First-principles data

HSE06 run on polar orthorhombic hafnium dioxide in Pca21, zirconium incorporated on the hafnium sublattice neighboring interstitial oxygen (Zr_Hf–O_i) (remark: the host may rearrange around Zr_Hf–O_i(+2); the host may rearrange around O_i(+2)) finished: binding energy (positive if they attract) (Zr_Hf(0) + O_i(+2) → Zr_Hf–O_i(+2)) = -0.07 eV
r²SCAN run on L12 Fe3Ga(110) slab, terminated by half a plane of Fe, with FeGa beneath finished: outer atoms move out from slab middle (Fe) = -0.19 Å
HSE06 run on NiCoCr4S8(100) slab in F-43m, Ni-terminated, with Cr2S4 beneath, from the bulk band edges finished: ionization energy = 6.33 eV
r2SCAN+rVV10 run on Bi4As3S in Pm finished: calculated band gap = 0.00 eV
r2SCAN+rVV10 with HSE06 band edges run on MgTe in F-43m, O on Te's site finished: emission width at 300 K (hole capture at charge -1) = 0.26 eV
r2SCAN+rVV10 with HSE06 band edges run on trigonal tellurium in P3121, iodine substitutional (ITe), in the growth that favours it most (remark: further charges may be stable) finished: formation energy with Fermi level in mid gap = 1.42 eV
r²SCAN run on FeCoP(001) slab in Pnma, Fe-terminated, with P beneath finished: tensile surface stress averaged over directions = 1.7 N/m
r²SCAN run on wurtzite aluminum arsenide in P63mc, self-trapped electron polaron (remark: no self-trapped carrier was found) finished: trapping energy = 0.00 eV